Calculated properties

amorphous LaAlO3, reaction Al-O + H2S → Al-SH + H-O of one molecule with one Al-O bond, at one 1.78 Å bond picked as typical, with the attacked Al bonded to 4 O, and the leaving O to 2 Al and 2 La at angles of 95°, 100° and 135° to the bond by PBE0-D3(BJ) on r2SCAN+rVV10 geometries (remark: a learned potential made the glass) -> theoretical Eg(Γ) before the molecule arrives 5.87 eV
layered hexagonal (held flat) ZnO with Co on 16.7% of the cation sites, stress-free, one quasi-random Zn40Co8O48 cell by DFT-r2SCAN (remark: not checked against measurements) -> a-axis length 3.423 Å, cell parameter c 4.452 Å
amorphous Ga-Zn mixed oxide with a molar Ga-to-Zn ratio of 5:1, Ga atom (bonded to 5 O; 3.63 Å from the defect) at an O vacancy holding one H (charge -1; as H on metal; the missing O was bonded to 2 Ga and 1 Zn; nearest metals Ga at 1.4 Å, Ga at 1.8 Å, Zn at 2.8 Å, Ga at 3.2 Å and Ga at 3.3 Å) by LAK on r2SCAN geometries (remark: such values missed their lab check; a learned potential made the glass; metals trap two of the electrons) -> C_Q(⁷¹Ga) 14.4 MHz
amorphous Ga-Zn mixed oxide with a molar Ga-to-Zn ratio of 1:5, O atom (neighbours Ga at 1.86 Å (which has 5 O), Ga at 1.90 Å (4 O), Zn at 2.04 Å (4 O), Zn at 2.17 Å (4 O)), defect-free, melt-quenched sample 6, broadened by 1 eV, energy scale aligned to the experimental peak of ZnO by r2SCAN with a full core hole (remark: not checked against measurements; a learned potential made the glass) -> oxygen K-edge photoabsorption cross section at peak 1 of 3 1.43 Mb, O K-edge XAS intensity at the top of peak 2 of 3 (as a cross section) 0.55 Mb, O K-edge NEXAFS cross section at the 3rd of 3 maxima 0.52 Mb
HfZrO4 (hafnium zirconate) (space group Pc, #7), tungsten substituting for hafnium next to gallium substituting for hafnium, polar orthorhombic phase, Hf and Zr in alternate (001) planes, charge 0, spin 1/2, about C1 symmetry, nucleus: Ga with 6 O at 1.93 to 2.25 Å, part of the defect, 3.71 Å from the atom with the most spin by r2SCAN on HSE06 geometries (remark: the isotropic part lacks core polarization; in a test radical the isotropic part was over 25% off the all-electron value) -> isotropic hyperfine parameter a(⁶⁹Ga) -0.95 MHz, ⁶⁹Ga anisotropic hyperfine parameter b (A∥ = a + 2b) 0.31 MHz
amorphous Ga-Zn mixed oxide with a molar Ga-to-Zn ratio of 1:1, O atom (neighbours Ga at 1.82 Å (which has 4 O), Ga at 1.93 Å (5 O), Zn at 1.97 Å (4 O)), defect-free, melt-quenched sample 6, broadened by 1 eV, energy scale aligned to the experimental peak of ZnO by r2SCAN with half a core hole (remark: not checked against measurements; a learned potential made the glass) -> oxygen K-edge photoabsorption cross section at peak 1 of 3 0.98 Mb, O K-edge XAS intensity at the top of peak 2 of 3 (as a cross section) 1.02 Mb, O K-edge NEXAFS cross section at the 3rd of 3 maxima 0.67 Mb
zinc-blende GaAs (space group F-43m), Os on Ga's site, net spin 1 μB at charge 0 and 2 μB at charge -1 by DFT-HSE06 (remark: the spin is unsure; such values missed their lab check) -> reorganization energy in charge state 0, from the optimized geometry of charge state -1 0.16 eV, dimensionless Huang–Rhys coupling constant S for the defect relaxing in charge state 0 from its charge -1 geometry 12, accepting-mode phonon energy ħΩ for charge state 0, along the 0/-1 configuration coordinate 13 meV, reorganization energy in charge state -1, from the optimized geometry of charge state 0 0.15 eV, dimensionless Huang–Rhys coupling constant S for the defect relaxing in charge state -1 from its charge 0 geometry 11, accepting-mode phonon energy ħΩ for charge state -1, along the 0/-1 configuration coordinate 13 meV
the aqueous cleavage of the Si-N bond of Si(OH)-NH at a corner of the cage Si4(NH)6, whose other corners bear H (a cluster model of silicon nitride) by H3PO4, 3 further explicit waters, etchant at 1 mol/L, associative path by ωB97M-V/SMD//B3LYP-D4 (remark: this method missed its lab check) -> Gibbs free energy change from the separated reactants to the fourth intermediate (an adduct) at 25 °C -27.2 kJ/mol, ΔG(TS3, Si–N cleavage) vs. separated reactants at 25 °C -26.2 kJ/mol
surface reaction SiHCl3(ads) → SiHCl2(ads) + Cl(ads) on Co/Si-terminated CoSi(100) initially covered with CH2CHCH2 at 3.4 per nm², periodic surface cell of 1.17 square nanometres by harmonic transition-state theory on optB88-vdW//rev-vdW-DF2 (remark: the same calculation in rev-vdW-DF2 missed its lab check on clean surfaces' barriers; the barrier may be too high, as the path starts above the reactants' lowest state; the layer rearranges into a higher form than its reference, and a lower one may exist; the barrier may be too low, as DFT didn't follow the whole path) -> log10 of the reactive sticking coefficient at 300 °C, neglecting site blocking by the layer -4.3
the gas-phase insertion Ti(CH3)Cl3 + SiCl2 → Ti(SiCl2CH3)Cl3 by transition-state theory with Eckart tunneling on PW6B95-D3(BJ)//ωB97X-D3(BJ) (remark: the same calculation in ωB97M-V missed its lab check on rates; may be far slower at low pressure) -> log10 k at 100 °C (high-pressure limit, k in cm³ molecule⁻¹ s⁻¹) -13.9, log10 k at 200 °C (high-pressure limit, k in cm³ molecule⁻¹ s⁻¹) -14.0, log10 k at 300 °C (high-pressure limit, k in cm³ molecule⁻¹ s⁻¹) -14.1, log10 k at 400 °C (high-pressure limit, k in cm³ molecule⁻¹ s⁻¹) -14.2
TS‡ of the gas-phase silylation SiH4 + Sc(N(CH3)2)3 → HN(CH3)2 + Sc(N(CH3)2)2(SiH3), along the singlet reaction coordinate by ωB97X-D3(BJ) -> imaginary-mode wavenumber (magnitude) 1275 cm-1, r_Sc–H (extra reactant–reactant bond) 2.00 Å, MBO of the extra Sc–H bond between the two reactants 0.20, q_Hirshfeld (first reactant fragment) 0.04 e
3C-gallium monophosphide, phosphorus antisite on the gallium site, charge -1, spin 1/2, about C3v symmetry, nucleus: Ga with 4 P at 2.35 to 2.37 Å, 3.11 Å from the atom with the most spin, mean of 3 alike by PBEsol on HSE06 geometries (remark: the isotropic part lacks core polarization) -> isotropic hyperfine parameter a(⁶⁹Ga) -12.3 MHz, ⁶⁹Ga anisotropic hyperfine parameter b (A∥ = a + 2b) -0.89 MHz
pristine monoclinic HfO2(-111), surface Hf atom (bonded to 6 O, and to O of the adsorbate; 0.9 Å below the adsorbate-free surface's top heavy atom; one of 3 alike) beside reacted dicobalt hexacarbonyl tert-butylacetylene (rearranged), θ = 0.76 nm⁻² by r2SCAN on r2SCAN+rVV10 geometries (remark: other products may be lower; less sure, as electrons probably drifted into a level that the hole pulls down) -> QTAIM charge of Hf in the presence of the core hole, including the hole's charge 2.78 e
transition state of the gas-phase protolysis Al(CH3CH(CH3)O)(CH3)Cl + HCl → Al(CH3CH(CH3)O)Cl2 + CH4, along the singlet reaction coordinate by ωB97X-D3(BJ) -> incipient H–C bond distance 1.64 Å, Mayer bond order (MBO) of the H–C bond being formed 0.22
Pt on Si's site near the interface of pseudomorphic Si0.75Ge0.25 on Si(001), 1.9 Å into Si from interface 1, 4-fold Si-coordinated site by DFT-HSE06 (remark: one site in one model; one charge is only metastable) -> Franck–Condon (vertical) charge transition level, -2 → -1, above the Si0.75Ge0.25 valence band edge 0.82 eV, ionic relaxation energy in charge state -1 after a vertical transition from charge state -2 0.16 eV, offset ΔQ of the potential energy minima in the configuration coordinate diagram, -1/-2 2.6 amu^½ Å
zincite (zinc monoxide), lead substituting for zinc, 1e20 neutral defects per cm³ at 300 K, in the relaxation time approximation by PBEsol (partly with r2SCAN force constants) + T-matrix and Boltzmann transport (remark: the same calculation in r2SCAN missed its lab check) -> phonon frequency at 50% cumulative lattice thermal conductivity 2.7 THz, phonon mean free path at 50% cumulative thermal conductivity 38 nm